DFT results

DFT-PBEsol predicts that the band of the Si-O stretch of OH bonded to Si (mixed with the bend of OH bonded to Si; motion of the slab's own bonds; 6 modes per cell) at the reacting site before the step Ru(chd)(CO)3 → Ru(chd)(CO)2* + CO (chd = 1,3-cyclohexadiene) on low-cristobalite SiO2(101) (single-silanol coverage: 4.9 nm⁻²) (1.6 nm² per periodic cell) has a mean internuclear distance r of the bonds taking part in the stretch of 1.641 Å.